| Formula | System | Theory | Remark | c-axis longitudinal speed of sound under open-circuit conditions [km/s] |
|---|---|---|---|---|
| Zn,O-codoped wurtzite GaN with 8.33% of the cation sites occupied by Zn and 8.33% of the anion sites by O | zero stress, one Ga₄₄Zn₄N₄₄O₄ special quasirandom structure (SQS) | GGA-PBEsol | not checked against measurements | 7.79 |